[an optimally tuned hybrid (PBE-based)] orthorhombic SrLiP (space group Pnma, no. 62): tuned short-range Hartree–Fock exchange fraction = 26.8 %, WF spread Ω for the orbital used to tune the hybrid = 3.26 Å²
[DFT-r2SCAN] rhombohedral K4Cs3I (space group R-3m, no. 166): magnetic moment per atom = 0.00 μ_B/atom
[DFT-PBEsol] ReSn2P2 (space group P-6m2), wavelength: 633, thickness: 10: minimum ħω_p over polarizations = 2.95 eV, power reflection coefficient at 633 nm = 62 %, plasmonic figure of merit −ε′/ε″ at 633 nm = 0.14, CIELAB lightness = 82, CIE a* = 2, b* value = 2
[r2SCAN's bands and phonons, by Fröhlich's formula] zinc blende BeTe: larger of the electron and hole Fröhlich coupling constants, using r2SCAN phonons = 0.20
[DFT-r2SCAN] orthorhombic CdCu2Y2 (space group Cmmm, no. 65): minimum plasma frequency over all directions = 2.97 eV, ħω_p (largest principal component) = 5.14 eV, rms Fermi velocity = 5.28 10⁵ m/s, ρ × λ = 13.4 10⁻¹⁶ Ω m², minimum ρλ over the transport axes = 10.4 10⁻¹⁶ Ω m², highest ρλ among the transport axes = 28.0 10⁻¹⁶ Ω m²
[r2SCAN+D4] orthorhombic ZrTeCl2 (space group Imm2, no. 44): formation energy = -1.54 eV per atom
[DFT-HSE06] orthorhombic BiTl2F5 (space group Amm2, no. 38): calculated Eg^dir = 3.84 eV
[DFT-r2SCAN] cubic CoNaC4O4 (space group P-43m, no. 215): εs = 3.3
[DFT-HSE06] Al(CN2)F (space group Pmmm): mean atomic volume = 11.0 A^3/atom
[DFT-HSE06] LiBiO2 (space group Ibam): calculated Eg^dir = 3.20 eV
[DFT-r2SCAN] tetragonal Mo2Ta5 (space group I4/mmm, no. 139): formation energy = -0.12 eV per atom
[r2SCAN with independent particles and HSE06's gap, at long wavelengths] orthorhombic Li2B2S5 (space group Cmcm, no. 63): long-wavelength birefringence in the independent-particle approximation = 0.428, long-wavelength refractive index (IPA) = 2.05
[DFT-PBE] orthorhombic NbSr2N3 (space group Cmc21, no. 36): magnetic moment per atom = 0.00 μ_B/atom
[DFT-r2SCAN] tetragonal AcTeSe (space group P4/nmm, no. 129), wavelength: 1064, thickness: 10: polarization-dependent reflectance difference (1064 nm) = 72 points
[an independent-particle absorption spectrum (r2SCAN, shifted to G0W0's gap)] LaInO2 (space group R-3m): variation of the optical absorption onset with polarisation = 0.49 eV, calculated blueshift of the optical absorption onset from the electronic band gap = 0.00 eV
[DFT-r2SCAN] hexagonal Co3ZrB2 (space group P6/mmm, no. 191): magnetic moment per atom = 0.03 μ_B/atom